{"formula": "MoWPt4Ni3", "sg": "Cm", "xc": "DFT-r2SCAN", "volume [Å³/atom]": 13.7}
{"formula": "AlRuMo", "sg": "I4mm, No. 107", "xc": "PET-OMat-S (machine-learned potential)", "volume [Å³/atom]": 14.4}